DFT results

GeSiO4 in Cmmm, (010) surface, 15.3 Å film by GGA-PBE → E_vac − E_VBM 7.85 eV